Computed values

Within r2SCAN+SOC, orthorhombic WRu2Ir (Cmcm) is found to have a formation enthalpy of -0.24 eV per atom. Within AM05, monoclinic Ta2NbV3AsP5 (Cm) (remark: doubtful: it includes the strain energy of another functional's geometry) is found to have a formation enthalpy of -0.90 eV per atom. Within r2SCAN, orthorhombic VMoP2 (Pmm2) (superlattice with a 3 + 3 repeat) is found to have a formation enthalpy of -0.80 eV per atom. Li2TlAlSe4 (I-4) was studied in r2SCAN, where its formation enthalpy equals -1.01 eV per atom. Within PBEsol, monoclinic NaGaGeSe2S2 (C2) is found to have a formation enthalpy of -0.64 eV per atom. Within AM05, tetragonal MgPtSi (P4/nmm) is found to have a formation enthalpy of -0.52 eV per atom. CdZn3S4 (P-4m2) was studied in PBEsol, where its formation enthalpy equals -0.77 eV per atom. tetragonal Hf2RhPt3 (P4mm) was studied in PBEsol, where its formation enthalpy equals -0.87 eV per atom. Within r2SCAN-L, cubic Ba2As (Fm-3m) is found to have a formation enthalpy of -1.03 eV per atom. Within vdW-DF3-opt2, monoclinic PdNb2Te6 (C2/m) is found to have a formation enthalpy of -0.38 eV per atom. Within SOGGA11, orthorhombic Mg4Sc4CoNi (Cmmm) is found to have a formation enthalpy of -0.22 eV per atom. monoclinic ZrSnPtSe6 (Cm) was studied in rVV10, where its formation enthalpy equals -0.63 eV per atom.